Calculated properties

formula; symmetry; theory; remark; result
MgHg2S3; Cmc21; PET-OMAD-S (machine-learned potential); -; "Voigt–Reuss–Hill shear modulus 14.93 GPa; Young's modulus E in the Hill approximation 41.18 GPa; Poisson's ratio (Voigt–Reuss–Hill average) 0.379; isotropic aggregate V_P 3.593 km/s; transverse acoustic velocity v_T in polycrystalline form 1.584 km/s; elastic Debye temperature θ_D 183.9 K"
Li2ZnSnTe4; I-42m; PET-OMat-S (machine-learned potential); -; "Voigt–Reuss–Hill shear modulus 11.50 GPa; Young's modulus E in the Hill approximation 30.09 GPa; C11 37.91 GPa; C12 25.94 GPa; C13 17.87 GPa; C33 37.07 GPa"
MgBe2N2; P-3m1, trigonal; GGA-PBEsol; -; "Voigt–Reuss–Hill shear modulus 174.2 GPa; Young's modulus E in the Hill approximation 401.7 GPa; C11 450.2 GPa; C12 70.44 GPa; C13 68.47 GPa"
BaAgZn2; R3m; PET-OMAD-S (machine-learned potential); -; "Voigt–Reuss–Hill shear modulus 14.68 GPa; Young's modulus E in the Hill approximation 39.40 GPa; C11 83.62 GPa; C12 40.39 GPa; C13 20.02 GPa; C33 59.36 GPa"
SrCa2AuN; P4/mmm, tetragonal; PET-OMAD-S (machine-learned potential); -; "Voigt–Reuss–Hill shear modulus 28.55 GPa; Young's modulus E in the Hill approximation 72.32 GPa; C11 107.5 GPa; C12 30.37 GPa; C13 23.91 GPa; C33 94.82 GPa"
CuAgHgSiTe4; I-4; DFT-LDA; -; "Voigt–Reuss–Hill shear modulus 19.53 GPa; Young's modulus E in the Hill approximation 52.52 GPa; frequency of the highest optical mode at Γ in the computed cell 344.6 cm-1; mixing enthalpy with respect to I-42m Cu2HgSiTe4 and I-42m Ag2HgSiTe4 -1.110 meV atom⁻¹; Poisson's ratio (Voigt–Reuss–Hill average) 0.344; isotropic aggregate V_P 3.525 km/s"
Sr2ZrPdO6; Fm-3m, cubic; GGA-PBEsol; -; "Voigt–Reuss–Hill shear modulus 91.92 GPa; Young's modulus E in the Hill approximation 234.2 GPa; C11 360.4 GPa; C12 78.70 GPa; C44 68.62 GPa; frequency of the highest optical mode at Γ in the computed cell 820.4 cm-1"
RaSe2; C2/c, monoclinic; GGA-PBEsol; -; "Voigt–Reuss–Hill shear modulus 10.01 GPa; Young's modulus E in the Hill approximation 27.27 GPa; frequency of the highest optical mode at Γ in the computed cell 220.5 cm-1; Poisson's ratio (Voigt–Reuss–Hill average) 0.362; isotropic aggregate V_P 2.732 km/s; transverse acoustic velocity v_T in polycrystalline form 1.272 km/s"
PdCu2Sn4; R-3m; SevenNet-0 (machine-learned potential); -; "Voigt–Reuss–Hill shear modulus 13.66 GPa; Young's modulus E in the Hill approximation 38.53 GPa; C11 90.75 GPa; C12 67.74 GPa; C13 63.84 GPa; C33 75.40 GPa"
LiBa4AgC2O10; I-42m, tetragonal; MACE-MPA-0 (machine-learned potential); -; "Voigt–Reuss–Hill shear modulus 24.27 GPa; Young's modulus E in the Hill approximation 64.07 GPa; C11 116.7 GPa; C12 40.52 GPa; C13 34.09 GPa; C33 89.24 GPa"
Pd2Cd5Cu; Cmmm, orthorhombic; PET-OMat-S (machine-learned potential); doubtful: it relaxed to a cell whose proportions differ from the given one's by over 8%; "Voigt–Reuss–Hill shear modulus 21.22 GPa; Young's modulus E in the Hill approximation 59.00 GPa; Poisson's ratio (Voigt–Reuss–Hill average) 0.390; isotropic aggregate V_P 3.508 km/s; transverse acoustic velocity v_T in polycrystalline form 1.490 km/s; elastic Debye temperature θ_D 190.6 K"
Co2AlNi2; C2/m; EAM (force field); -; "Voigt–Reuss–Hill shear modulus 46.05 GPa; Young's modulus E in the Hill approximation 123.6 GPa; Poisson's ratio (Voigt–Reuss–Hill average) 0.342; isotropic aggregate V_P 5.129 km/s; transverse acoustic velocity v_T in polycrystalline form 2.515 km/s; elastic Debye temperature θ_D 367.7 K"
Hf3Zr3AuSn; R3; PET-OMat-S (machine-learned potential); -; "Voigt–Reuss–Hill shear modulus 61.46 GPa; Young's modulus E in the Hill approximation 156.1 GPa; frequency of the highest optical mode at Γ in the computed cell 232.9 cm-1; mixing enthalpy with respect to Pm-3 Zr6AuSn and Pm-3 Hf6AuSn 3.761 meV atom⁻¹; Poisson's ratio (Voigt–Reuss–Hill average) 0.270; isotropic aggregate V_P 4.220 km/s"
NiTiAl2; P3m1, trigonal; SevenNet-l3i5 (machine-learned potential); -; "Voigt–Reuss–Hill shear modulus 14.64 GPa; Young's modulus E in the Hill approximation 42.11 GPa; C11 116.8 GPa; C12 104.6 GPa; C13 101.4 GPa; C33 212.3 GPa"
Na3AgBr3I; Cm, monoclinic; GGA-PBEsol; -; "Voigt–Reuss–Hill shear modulus 2.03 GPa; Young's modulus E in the Hill approximation 5.86 GPa; frequency of the highest optical mode at Γ in the computed cell 173.3 cm-1; mixing enthalpy with respect to I-42m Ag4Br3I and I-42m Na4Br3I 0.767 meV atom⁻¹; Poisson's ratio (Voigt–Reuss–Hill average) 0.440; isotropic aggregate V_P 2.428 km/s"
La5YAl2C2; I4/mmm, tetragonal; PET-OMat-S (machine-learned potential); -; "Voigt–Reuss–Hill shear modulus 38.21 GPa; Young's modulus E in the Hill approximation 93.83 GPa; frequency of the highest optical mode at Γ in the computed cell 403.8 cm-1; Poisson's ratio (Voigt–Reuss–Hill average) 0.228; isotropic aggregate V_P 4.548 km/s; transverse acoustic velocity v_T in polycrystalline form 2.700 km/s"